Compound  System  Theory  Remark  Result
clean Cu(111)  reaction [C2H4S]H* + RuO4 → [C2H4S]ORuO2(OH)* at a full inhibitor layer of ethanethiol (bound by EtSH → C2H5S* + ½ H2; 6.1 per nm²), 1.48 nm² cell  optB88-vdW//r²SCAN+rVV10  not checked against measurements; a product has no bond to the surface, and might desorb; other bonds change too  reaction energy (from the separated reactants to the adsorbed products) -1.45 eV
CH3C(C)NH2(a) → CH3C(C)NH(a) + H(a) on the Rh(111) facet  -  RPBE//rev-vdW-DF2  -  activation barrier from the adsorbed reactant 1.07 eV
bare Al(111)  etch step HBr(g) → Br (on 1 Al) + H (on 3 Al) (HBr breaking its H-Br bond), 1.10 nm² cell  r²SCAN+rVV10  not checked against measurements  adsorption energy before reaction (negative if bound) -0.22 eV; reaction energy (from the separated reactants to the product) -1.25 eV
isolated Na⁰–Ni⁰ atom pair  lowest electronic state found, relative to the separate atoms  scalar-relativistic PBE0  not checked against measurements  interaction energy (1 Å apart) 47.14 eV; interaction energy (1.1 Å apart) 28.55 eV; interaction energy (1.2 Å apart) 17.50 eV; interaction energy (1.3 Å apart) 10.89 eV; interaction energy (1.4 Å apart) 6.884 eV; interaction energy (1.5 Å apart) 4.367 eV
contact between two (110) faces of MoSi2 in the C11b structure separated by 15.5 oxygen atoms per square nanometre  listed from the bottom up, close-packed rows parallel  LDA + Landauer transport  the same calculation in r2SCAN missed its lab check on sharp joins of pure metals; an idealized interface; sensitive to the cell, as the crystal has few channels; its magnetic state is unsure; a lower structure may exist  specific resistance 40.5 fΩ m²; mean electron reflection probability 83.1 %; Landauer conductance per area 0.02052 ×10¹⁵ S/m²
amorphous Ga-Zn oxide (Ga:Zn = 2:1)  O atom (neighbours Ga at 1.84 Å (which has 4 O), Ga at 1.86 Å (3 O), Zn at 1.95 Å (4 O); 3.28 Å from the defect) at an O vacancy (charge +1; the missing O was bonded to 2 Ga and 1 Zn; nearest metals Ga at 1.9 Å, Zn at 2.0 Å, Ga at 2.2 Å, Ga at 3.2 Å and Ga at 3.5 Å)  DFT-r2SCAN  not checked against measurements; a learned potential made the glass; this form is never the stable one in HSE06  isotropic ¹⁷O hyperfine coupling -46.9 MHz; principal ¹⁷O hyperfine value (smallest in size) -37.9 MHz; principal ¹⁷O hyperfine value (middle in size) -38.1 MHz; principal ¹⁷O hyperfine value (largest in size) -64.6 MHz
glassy GeS2  reaction Ge-S + HF → Ge-F + H-S of one molecule with one Ge-S bond, lowest found in a search over such bonds  r²SCAN+rVV10  barely checked against measurements; a learned potential made the glass; probably about 0.2 eV too low, to judge by coupled cluster on molecules; the molecule may have easier ways to react; includes a lasting rearrangement of the glass; a higher saddle may lie on the way  transition-state energy (relative to the free gas and the empty glass) 0.00 eV
the aqueous cleavage of the Al-O bond of Al(OH)F(H2O)-OAl(OH)2(H2O) (a cluster model of Al2O3) by OH⁻  3 further explicit waters, etchant at 1 mol/L, hydrolysis  PBE0-D3(BJ)/SMD//B3LYP-D4  this method missed its lab check; includes the metal's uptake of water; the metal may hold too few waters; forms with a further bridge, which can be much lower, were left out  Gibbs energy of the reactant complex relative to the separated reactants (25 °C) -66.0 kJ/mol; Gibbs energy of the transition state relative to the separated reactants (Al-O breaks, 25 °C) -33.2 kJ/mol; Gibbs energy of the product complex relative to the separated reactants (25 °C) -55.1 kJ/mol
intermediate 2 of the aqueous YCl2(H2O)-OY(OH)2(H2O) + HF reaction (Y-O bond breaking, cluster model of Y2O3)  3 further explicit waters, etchant at 1 mol/L, a path on which the metal first binds the new group; at this point: with the bond whole and a new group other than water on the metal  ωB97M-V/SMD//B3LYP-D4  -  Y-O Wiberg bond order (bond to the leaving group) 0.20; intrinsic atomic orbital charge on the central Y 1.24 e; intrinsic atomic orbital charge on the leaving O -0.67 e; Y-F Wiberg bond order (new bond) 0.50
α-cristobalite SiO2(101) slab with single (Q3) silanols at a coverage of 4.9 nm⁻²  Hf atom (in ClH2HfO2; bonded to 2 O and Cl, and to 2 O of the surface) of the adsorbed product of the step O-HfCl2(OH)* + H2O → O-HfCl(OH)2* + HCl (earlier: HfCl4 binds at O-H and loses Cl as HCl, then H2O replaces the grafted group's Cl with OH, releasing HCl), coverage 0.61 per nm²  HSE06 ΔSCF on r²SCAN+rVV10 geometries  its lab check passed, but had no case like this; its calibration, in a metal, may not carry over; the product may have lower forms; less sure for a transition metal in a compound  core-level Hf 4f7/2 binding energy (from the vacuum level of the adsorbate-free surface, calibrated to one measured line) 23.13 eV
gaseous MoF4  name: molybdenum tetrafluoride  ωB97X-D3(BJ)  -  zero-point energy 0.208 eV; lowest harmonic wavenumber 101 cm-1; highest harmonic wavenumber 713 cm-1
polar Pca2₁ orthorhombic ZrO2  (001) film at +3% biaxial strain, uniform polarization reversal with oxygen crossing the cation planes, through Pbcm  r²SCAN+rVV10  this method missed its lab check; real films switch at far lower fields  intrinsic coercive field from the path's steepest slope (forward) 13.3 MV/cm; intrinsic coercive field from the path's steepest slope (backward) 13.3 MV/cm